Calculated properties

formula	case	functional	remark	EB(Hf 4f7/2) (adsorbate-free surface E_vac = 0, calibrated to one experimental line) [eV]
bare monoclinic-phase HfO₂ (001) substrate	surface Hf atom (bonded to 4 O, and to 2 O of the adsorbate; 0.8 Å below the adsorbate-free surface's top heavy atom) beside intact adsorbed CoCp(CO)2, adsorption density 0.95 nm⁻²	HSE06 ΔSCF on r²SCAN+rVV10 geometries	its lab check passed, but had no case like this; the surface is metastable, as it has a lower form; its calibration, in a metal, may not carry over; a bond of the surface opens; less sure, as electrons probably drifted into a level that the hole pulls down; less sure for a transition metal in a compound	22.04